When Fe at the Al position in GaAl₃P₄ (space group P-43m) (atomically ordered alloy) is calculated with r²SCAN, the distance from the Fe atom to its nearest neighbour, P (charge 0) is 2.35 Å, the displacement of the Fe atom from the lattice site (charge 0) is 0.00 Å, the distance from the Fe atom to its nearest neighbour, P (charge -1) is 2.34 Å and the displacement of the Fe atom from the lattice site (charge -1) is 0.00 Å.